## MnFeCoAs [Cmcm]
r2SCAN meta-GGA results
magnetic moment: 0.0 μ_B/atom

## BeMnAlO4 [P21]
r2SCAN+U results
magnetic moment: 0.0 μ_B/atom

## hexagonal SrI2 [P63/m]
r2SCAN+rVV10 results
magnetic moment: 0.0 μ_B/atom

## Pa3NbS4 [Pm-3m]
r2SCAN meta-GGA results
magnetic moment: 0.2 μ_B/atom

## orthorhombic Tl3FeF5 [Cmcm]
r2SCAN+U results
remark: the magnetic order is undecided
magnetic moment: 0.4 μ_B/atom

## NaAsSeS [Cc]
rev-vdW-DF2 results
magnetic moment: 0.0 μ_B/atom

## CsLiSO4 [P4/nbm]
r2SCAN meta-GGA results
magnetic moment: 0.0 μ_B/atom

## NiMn(PO4)2 [C2/m]
r2SCAN meta-GGA results
magnetic moment: 0.0 μ_B/atom

## C14 YOs2 [P63/mmc]
r2SCAN meta-GGA results
magnetic moment: 0.0 μ_B/atom

## trigonal Rb2Au6Pb [P-3m1]
r2SCAN meta-GGA results
magnetic moment: 0.0 μ_B/atom

## monoclinic Y2(PO4)F3 [P21/m]
r2SCAN meta-GGA results
magnetic moment: 0.0 μ_B/atom

## NaCO2 [P21/c]
DFT (PBE) results
magnetic moment: 0.0 μ_B/atom